Computed values

Calculations on CaGa2 (space group P6/mmm) (starting from the P-3m1 structure) with PBEsol (remark: doubtful) yield an a-axis length of 4.330 Å and a minimum nearest-neighbour distance for Ga of 2.500 Å. Measurements on CaGa2 (P6/mmm) find a = 4.323, c = 4.323 Å (AlB2 type).